gas-phase reaction of RhCl3 with H2 giving the oxidative-addition product RhH2Cl3 / ωB97X-D3(BJ) (remark: a ground state's spin is unsure) / Rh partial charge in the first reactant (Hirshfeld scheme): 0.47 e